Calculated properties

Compound; Space group; observed; Theory; Theoretical electronic band gap [eV]
14H-silicon carbide; -; SiC (phase not stated): band gap = 2.3 eV (298 K, one of two polymorphs); HSE06 hybrid DFT; 2.69
inverse spinel zinc orthostannate; Imma, orthorhombic; -; r2SCAN meta-GGA; 1.58
trigonal LiSrLaF₆; P3, trigonal; -; HSE06 hybrid DFT; 9.67
monoclinic ordered Sc₀.₂₅Ga₀.₇₅N; Cm, monoclinic; -; evGW0; 3.65